Simulation summary

monoclinic In$_{2}$Cu$_{3}$Pd$_{4}$ (space group C2/m)
functional: DFT-PBEsol
ΔH$_{f}$: -0.3 eV per atom

orthorhombic Ga$_{3}$PtRu$_{2}$ (space group Cmmm)
functional: DFT-PBEsol
ΔH$_{f}$: -0.5 eV per atom

trigonal Ta$_{2}$ZrSiC$_{4}$ (space group P3m1)
functional: r²SCAN-L
remark: doubtful: it includes the strain energy of another functional's geometry
ΔH$_{f}$: -0.1 eV per atom

tetragonal GaCd$_{2}$LiS$_{4}$ (space group I$\bar{4}$2m)
functional: DFT-PBEsol
ΔH$_{f}$: -0.8 eV per atom